First-principles data

optB88-vdW//rev-vdW-DF2 gives Zn(dmap) adsorbed on Ni(111) (dmap: 1-dimethylamino-2-propoxide) (remark: the same calculation in rev-vdW-DF2 missed its lab check) a formation energy (against Zn(s), CH4(g), H2O(g), NH3(g) and H2(g)) of 2.59 eV. r2SCAN+rVV10//rev-vdW-DF2 predicts that CH3CH2CH2CH2 on Si-terminated CoSi2(111) (remark: the same calculation in rev-vdW-DF2 missed its lab check) has a formation energy (against CH4(g) and H2(g)) of 2.07 eV. RPBE//rev-vdW-DF2 predicts that MoH(CO)3 on Mo(110) (remark: the same calculation in rev-vdW-DF2 missed its lab check) has a formation energy (against Mo(s), CH4(g), H2O(g) and H2(g)) of 4.05 eV. optB88-vdW//rev-vdW-DF2 gives SiH2CH3 adsorbed on W(110) (remark: the same calculation in rev-vdW-DF2 missed its lab check) a formation energy (against CH4(g), SiH4(g) and H2(g)) of -2.04 eV. DFT-r2SCAN predicts that an intact O2 molecule in the interstitial space of amorphous In–Ga–Zn oxide (In/Ga/Zn = 5/1/3) (at a site beside a void where it rests at charge 0 as a triplet O2 molecule, with O bonded to Zn at 2.40 Å, In at 2.62 Å, and O bonded to no metal, Fermi level at the conduction band minimum, against O2 gas) (remark: a learned potential made the glass; not checked against measurements, and a related check on crystals missed; without dispersion; one site in one model; in a larger cell the conduction band may take its electrons) has a formation energy (charge -1) of 0.79 eV. optB88-vdW//rev-vdW-DF2 predicts that SiHOC(CH3)(CHC(CH3)(O))* on Rh(111) (remark: the same calculation in rev-vdW-DF2 missed its lab check) has a formation energy (against CH4(g), H2O(g), SiH4(g) and H2(g)) of 1.92 eV. DD-PBE0 predicts that F interstitial in amorphous In-Ga-Zn-O (In:Ga:Zn = 2:1:2) (averaged across sites, EF at the CBM, relative to half the F2 energy) (remark: a learned potential made the glass; not checked against measurements) has a formation energy (charge -1) of -3.26 eV. DFT-r2SCAN predicts that O interstitial defect in amorphous InGaZnO4 (at a site where it rests at charge 0 as a peroxide ion, with O bonded to Ga at 1.99 Å, Zn at 2.06 Å, In at 2.30 Å, and O bonded to Zn at 1.99 Å, Zn at 2.20 Å, Fermi level at the conduction band minimum, against ½O2) (remark: a learned potential made the glass; not checked against measurements, and a related check on crystals missed; one site in one model) has a formation energy (charge -2) of -1.29 eV. r2SCAN+rVV10//rev-vdW-DF2 gives CH adsorbed on Al-terminated Al3Ti(110) (remark: the same calculation in rev-vdW-DF2 missed its lab check) a formation energy (against CH4(g) and H2(g)) of 1.32 eV. optB88-vdW//rev-vdW-DF2 gives TaF2 on Si-terminated TaSi2(10-12) (remark: the same calculation in rev-vdW-DF2 missed its lab check) a formation energy (against Ta(s), HF(g) and H2(g)) of -2.84 eV. rev-vdW-DF2 predicts that ScBr2/Al3Sc(111) with mixed Al/Sc termination (remark: this method missed its lab check) has a formation energy (against Sc(s), HBr(g) and H2(g)) of -5.06 eV. DFT-r2SCAN predicts that H interstitial near the Si(001) interface with Si3N4 (4.3 Å into the amorphous Si3N4 from interface 2, bonded to 1 N at charge +1, bonded to 1 Si at charge -1, Fermi level at the VBM of Si, against H2 molecules) (remark: one site in one model; not checked against measurements) has a formation energy (charge +1) of -0.15 eV, a formation energy (charge 0) of 2.17 eV and a formation energy (charge -1) of 1.25 eV. optB88-vdW//rev-vdW-DF2 gives Mo(NH2)(PF3)3 bound to the (001) face of β-Mo2N terminated by both molybdenum and nitrogen (remark: the same calculation in rev-vdW-DF2 missed its lab check) a formation energy (against Mo(s), HF(g), PH3(g), NH3(g) and H2(g)) of -9.46 eV. optB88-vdW//rev-vdW-DF2 gives CH3CH2CH2/IrAl(110) with mixed Al/Ir termination (remark: the same calculation in rev-vdW-DF2 missed its lab check) a formation energy (against CH4(g) and H2(g)) of 1.54 eV. r2SCAN+rVV10//rev-vdW-DF2 predicts that CH3CH2CH on Ru(10-15) (remark: the same calculation in rev-vdW-DF2 missed its lab check) has a formation energy (against CH4(g) and H2(g)) of 1.53 eV. r2SCAN+rVV10//rev-vdW-DF2 predicts that dmap adsorbed on Al-terminated θ-CuAl2(001) (dmap: 1-dimethylamino-2-propoxide) (remark: the same calculation in rev-vdW-DF2 missed its lab check) has a formation energy (against CH4(g), H2O(g), NH3(g) and H2(g)) of 2.34 eV.